{"formula": "Mg₆NiCrO₈ (magnesium nickel chromium oxide)", "sg": "No. 123", "xc": "r2SCAN", "average spin moment per Ni atom including induced moments [μ_B]": 1.68, "average spin moment per Cr atom including induced moments [μ_B]": 3.6}
{"formula": "intermetallic ScCoNi", "sg": "No. 74", "xc": "r2SCAN", "ratio of absorption cross-section to particle volume for a small sphere suspended in water at wavelengths of 400 to 700 nm [μm²/μm³]": 15, "ratio of absorption cross-section to particle volume for a small sphere suspended in water at wavelengths of 700 to 1350 nm [μm²/μm³]": 3.8}